DFT results

## CsBa3GeCl3 (Pm-3m)
HSEsol results
total magnetic moment per atom: 0.0 Bohr magnetons per atom

## NaGdRe4O16·4H2O (P-4n2, No. 118)
r²SCAN+rVV10 results
remark: the magnetic order is undecided
total magnetic moment per atom: 0.2 Bohr magnetons per atom

## BaSr4O5 (R-3m, No. 166)
HSEsol results
total magnetic moment per atom: 0.0 Bohr magnetons per atom

## Hg2SbTe (C2/m, No. 12)
r²SCAN results
total magnetic moment per atom: 0.0 Bohr magnetons per atom